InGa4AlAs6 [P3] was studied in PET-MAD-S 1.6 (machine-learned potential), where its formation enthalpy equals -0.44 eV atom⁻¹.
A Ru-for-Ti substitution (RuTi) in γ-titanium aluminide (6.25% Ru doping) was studied in DFT (r2SCAN), where its cell length a equals 2.798 Å, its length of lattice vector c equals 4.053 Å, its doped-site bond distance d_avg, averaged over the 12 nearest neighbours equals 2.785 Å and its change in average atomic volume equals -1.184 %.
A neutral S-on-Br antisite in a sheet of ZrS2Br2 (30-atom cell) was studied in hybrid DFT (HSE06), where its z_max − z_min of the atomic positions equals 3.983 Å, its avg. 1NN radial relaxation around the defect (+ outward, − inward) equals -0.223 Å and its maximum host-atom displacement equals 0.381 Å.
A Zr-for-Sc substitution (ZrSc) (site 2 of 2) in Y3Sc2In3N8 [Cm, no. 8] (1 out of 4) was studied in r2SCAN+D3(BJ)-ATM, where its energy of substitution equals 0.31 eV.
PdFe4Ni2 [P-1, no. 2] was studied in HISS, where its calculated electronic band gap equals 0.00 eV.
A neutral P vacancy (site 4 of 4) in Ga6P4AsSb [P3m1] (36-atom cell) was studied in DFT (r2SCAN) (remark: doubtful), where its total spin moment per cell equals 1 μ_B and its maximum local spin moment equals 0.106 μ_B.
Cu substituting for Au in AuF2 [Cmce] (1 in 8) was studied in PET-OMat-S (machine-learned potential) (remark: doubtful: it includes the strain energy of another functional's geometry), where its energy of substitution equals -1.68 eV.
Within DFT (r2SCAN), a B-for-C substitution (BC) in TiTa2C2 [C2/c, no. 15] (1 out of 12) is found to have an energy of substitution of 0.84 eV.
a (100)-oriented perovskite rubidium copper trifluoride surface [I4/mcm, no. 140] (slab thickness = 11.8 Å) was studied in DFT (PBEsol), where its D(E) averaged from about 0.2 eV below to about 0.2 eV above E_F equals 0.250 states/eV per atom.
a (001)-oriented YGaF6 surface [Fm-3m, no. 225] (slab thickness = 4.1 Å) was studied in DFT (PBEsol), where its γ_surf equals 0.74 J/m^2.
Within DFT (r2SCAN), a (100)-oriented HfCuSiAs surface [P4/nmm, no. 129] (slab thickness = 7.2 Å) is found to have a γ_surf of 1.76 J/m^2.
Rb4CdZnSn2 [C2/m, no. 12] was studied in PET-OMAD-S (machine-learned potential), where its formation enthalpy equals -0.17 eV atom⁻¹.